S<sub>2</sub>SiZn<sub>2</sub> (space group No. 44), temperature: 300, grain: 20 by DFT-r2SCAN -> maximum directional lattice thermal conductivity at room temperature from the Boltzmann transport equation with r2SCAN 14.01 W/(m K), mean κ<sub>lat</sub> at room temperature with no phonon–isotope scattering (r2SCAN phonon BTE) 13.03 W/(m K), 4ph scattering rate Γ<sub>4ph</sub> normalised by the total rate for heat-carrying modes at room temperature (BTE with r2SCAN force constants) 9.3 %, phonon mean free path at 50% cumulative lattice thermal conductivity at room temperature (BTE, r2SCAN) 239.6 nm, lattice thermal conductivity κ<sub>a</sub> at room temperature from r2SCAN BTE calculations 14.01 W/(m K), b-axis κ<sub>l</sub> at room temperature obtained by solving the BTE with the r²SCAN functional 11.32 W/(m K)
AlAsO4 (space group Cmmm), temperature: 300, grain: 20 by DFT-r2SCAN -> maximum directional lattice thermal conductivity at room temperature from the Boltzmann transport equation with r2SCAN 68.40 W/(m K), mean κ<sub>lat</sub> at room temperature with no phonon–isotope scattering (r2SCAN phonon BTE) 49.67 W/(m K), 4ph scattering rate Γ<sub>4ph</sub> normalised by the total rate for heat-carrying modes at room temperature (BTE with r2SCAN force constants) 3.0 %, phonon mean free path at 50% cumulative lattice thermal conductivity at room temperature (BTE, r2SCAN) 67.4 nm, lattice thermal conductivity κ<sub>a</sub> at room temperature from r2SCAN BTE calculations 53.29 W/(m K), b-axis κ<sub>l</sub> at room temperature obtained by solving the BTE with the r²SCAN functional 27.02 W/(m K)
Cu2SiTe3 (space group Cc), temperature: 300 by DFT-r2SCAN -> maximum directional lattice thermal conductivity at room temperature from the Boltzmann transport equation with r2SCAN 6.72 W/(m K), mean κ<sub>lat</sub> at room temperature with no phonon–isotope scattering (r2SCAN phonon BTE) 6.48 W/(m K), 4ph scattering rate Γ<sub>4ph</sub> normalised by the total rate for heat-carrying modes at room temperature (BTE with r2SCAN force constants) 11.8 %, phonon mean free path at 50% cumulative lattice thermal conductivity at room temperature (BTE, r2SCAN) 126.2 nm, lattice thermal conductivity κ<sub>a</sub> at room temperature from r2SCAN BTE calculations 6.69 W/(m K), b-axis κ<sub>l</sub> at room temperature obtained by solving the BTE with the r²SCAN functional 6.25 W/(m K)
indium gallium phosphide InGa<sub>2</sub>P<sub>3</sub> (space group No. 119), temperature: 300 by r2SCAN+rVV10 -> maximum directional lattice thermal conductivity at room temperature from the Boltzmann transport equation with r2SCAN 55.01 W/(m K), mean κ<sub>lat</sub> at room temperature with no phonon–isotope scattering (r2SCAN phonon BTE) 50.39 W/(m K), 4ph scattering rate Γ<sub>4ph</sub> normalised by the total rate for heat-carrying modes at room temperature (BTE with r2SCAN force constants) 20.3 %, phonon mean free path at 50% cumulative lattice thermal conductivity at room temperature (BTE, r2SCAN) 431.5 nm, lattice thermal conductivity κ<sub>a</sub> at room temperature from r2SCAN BTE calculations 55.01 W/(m K), b-axis κ<sub>l</sub> at room temperature obtained by solving the BTE with the r²SCAN functional 55.01 W/(m K)
CeSn7O16 (space group Fmmm), temperature: 300 by DFT-r2SCAN -> maximum directional lattice thermal conductivity at room temperature from the Boltzmann transport equation with r2SCAN 22.56 W/(m K), mean κ<sub>lat</sub> at room temperature with no phonon–isotope scattering (r2SCAN phonon BTE) 16.39 W/(m K), 4ph scattering rate Γ<sub>4ph</sub> normalised by the total rate for heat-carrying modes at room temperature (BTE with r2SCAN force constants) 4.8 %, phonon mean free path at 50% cumulative lattice thermal conductivity at room temperature (BTE, r2SCAN) 42.9 nm, lattice thermal conductivity κ<sub>a</sub> at room temperature from r2SCAN BTE calculations 13.32 W/(m K), b-axis κ<sub>l</sub> at room temperature obtained by solving the BTE with the r²SCAN functional 12.16 W/(m K)
CePd6O8 (space group Immm) by DFT-r2SCAN -> maximum directional lattice thermal conductivity at room temperature from the Boltzmann transport equation with r2SCAN 24.76 W/(m K), lattice thermal conductivity enhancement on isotopic purification at room temperature (r2SCAN) 4.3 %
2H-S<sub>2</sub>W (space group No. 194) by r2SCAN+rVV10 -> maximum directional lattice thermal conductivity at room temperature from the Boltzmann transport equation with r2SCAN 201.54 W/(m K)
Ge<sub>2</sub>HfLu<sub>4</sub>O<sub>12</sub> (space group No. 59) by DFT-r2SCAN -> maximum directional lattice thermal conductivity at room temperature from the Boltzmann transport equation with r2SCAN 14.15 W/(m K)
magnesium beryllium oxide MgBeO<sub>2</sub> (space group No. 122), temperature: 300 by DFT-r2SCAN -> maximum directional lattice thermal conductivity at room temperature from the Boltzmann transport equation with r2SCAN 34.54 W/(m K), mean κ<sub>lat</sub> at room temperature with no phonon–isotope scattering (r2SCAN phonon BTE) 34.16 W/(m K), 4ph scattering rate Γ<sub>4ph</sub> normalised by the total rate for heat-carrying modes at room temperature (BTE with r2SCAN force constants) 3.0 %, phonon mean free path at 50% cumulative lattice thermal conductivity at room temperature (BTE, r2SCAN) 50.3 nm, lattice thermal conductivity κ<sub>a</sub> at room temperature from r2SCAN BTE calculations 34.54 W/(m K), b-axis κ<sub>l</sub> at room temperature obtained by solving the BTE with the r²SCAN functional 34.54 W/(m K)
GeNiO<sub>3</sub> (space group No. 148), temperature: 300 by DFT-r2SCAN (remark: without scattering by spins) -> maximum directional lattice thermal conductivity at room temperature from the Boltzmann transport equation with r2SCAN 18.33 W/(m K), mean κ<sub>lat</sub> at room temperature with no phonon–isotope scattering (r2SCAN phonon BTE) 18.04 W/(m K), lattice thermal conductivity κ<sub>a</sub> at room temperature from r2SCAN BTE calculations 18.33 W/(m K), b-axis κ<sub>l</sub> at room temperature obtained by solving the BTE with the r²SCAN functional 18.33 W/(m K), c-axis phonon thermal conductivity κ<sub>ph</sub> at room temperature (Boltzmann transport equation, r²SCAN meta-GGA) 16.19 W/(m K)
Cs<sub>2</sub>SSe<sub>2</sub> (space group No. 31), temperature: 300 by DFT-r2SCAN -> maximum directional lattice thermal conductivity at room temperature from the Boltzmann transport equation with r2SCAN 0.44 W/(m K), mean κ<sub>lat</sub> at room temperature with no phonon–isotope scattering (r2SCAN phonon BTE) 0.41 W/(m K), 4ph scattering rate Γ<sub>4ph</sub> normalised by the total rate for heat-carrying modes at room temperature (BTE with r2SCAN force constants) 11.0 %, phonon mean free path at 50% cumulative lattice thermal conductivity at room temperature (BTE, r2SCAN) 13.7 nm, lattice thermal conductivity κ<sub>a</sub> at room temperature from r2SCAN BTE calculations 0.42 W/(m K), b-axis κ<sub>l</sub> at room temperature obtained by solving the BTE with the r²SCAN functional 0.44 W/(m K)
Ag<sub>2</sub>CdSSiTe<sub>3</sub> (space group No. 8) by r2SCAN+rVV10 -> maximum directional lattice thermal conductivity at room temperature from the Boltzmann transport equation with r2SCAN 0.65 W/(m K)
Ca3Zn3Sb4 (space group I-43d), temperature: 300 by DFT-r2SCAN -> maximum directional lattice thermal conductivity at room temperature from the Boltzmann transport equation with r2SCAN 0.79 W/(m K), 4ph scattering rate Γ<sub>4ph</sub> normalised by the total rate for heat-carrying modes at room temperature (BTE with r2SCAN force constants) 14.0 %, phonon mean free path at 50% cumulative lattice thermal conductivity at room temperature (BTE, r2SCAN) 7.4 nm, lattice thermal conductivity κ<sub>a</sub> at room temperature from r2SCAN BTE calculations 0.79 W/(m K), b-axis κ<sub>l</sub> at room temperature obtained by solving the BTE with the r²SCAN functional 0.79 W/(m K), c-axis phonon thermal conductivity κ<sub>ph</sub> at room temperature (Boltzmann transport equation, r²SCAN meta-GGA) 0.79 W/(m K)
ordered Sn<sub>0.25</sub>Ge<sub>0.75</sub>O<sub>2</sub> (space group No. 65), temperature: 300 by DFT-r2SCAN -> maximum directional lattice thermal conductivity at room temperature from the Boltzmann transport equation with r2SCAN 35.04 W/(m K), mean κ<sub>lat</sub> at room temperature with no phonon–isotope scattering (r2SCAN phonon BTE) 29.39 W/(m K), 4ph scattering rate Γ<sub>4ph</sub> normalised by the total rate for heat-carrying modes at room temperature (BTE with r2SCAN force constants) 3.3 %, phonon mean free path at 50% cumulative lattice thermal conductivity at room temperature (BTE, r2SCAN) 54.1 nm, lattice thermal conductivity κ<sub>a</sub> at room temperature from r2SCAN BTE calculations 23.39 W/(m K), b-axis κ<sub>l</sub> at room temperature obtained by solving the BTE with the r²SCAN functional 25.97 W/(m K)
magnesium zinc oxide MgZn<sub>2</sub>O<sub>3</sub> (space group No. 156), temperature: 300 by DFT-r2SCAN -> maximum directional lattice thermal conductivity at room temperature from the Boltzmann transport equation with r2SCAN 37.41 W/(m K), mean κ<sub>lat</sub> at room temperature with no phonon–isotope scattering (r2SCAN phonon BTE) 33.30 W/(m K), 4ph scattering rate Γ<sub>4ph</sub> normalised by the total rate for heat-carrying modes at room temperature (BTE with r2SCAN force constants) 8.0 %, phonon mean free path at 50% cumulative lattice thermal conductivity at room temperature (BTE, r2SCAN) 67.3 nm, lattice thermal conductivity κ<sub>a</sub> at room temperature from r2SCAN BTE calculations 37.41 W/(m K), b-axis κ<sub>l</sub> at room temperature obtained by solving the BTE with the r²SCAN functional 37.41 W/(m K)
copper silver tin phosphide Cu<sub>2</sub>AgSnP<sub>7</sub> (space group No. 4) by DFT-r2SCAN -> maximum directional lattice thermal conductivity at room temperature from the Boltzmann transport equation with r2SCAN 2.21 W/(m K)